Simulation summary

r2SCAN+rVV10 predicts that the reaction [C2H3O2]* + RuCpEt(CO)2 → [C2H3O2]Ru(C5H5)Et(CO)* + CO (RuCpEt(CO)2 = dicarbonyl(cyclopentadienyl)(ethyl)ruthenium) at a full inhibitor layer of acetic acid (bound by AcOH + OH* → C2H3O2* + H2O; 0.7 per nm²) on methylated a-SiO2 (SiOCH model) with 2.8 Si-CH3 and 1.4 OH per nm² (1.45 nm² cell) (remark: an unconfirmed saddle; one patch of a glass that a learned potential made; the slab may have a lower form) has a TS bond length of the reacting Ru–O pair of 2.55 Å and a TS bond length of the reacting Ru–C pair of 2.51 Å.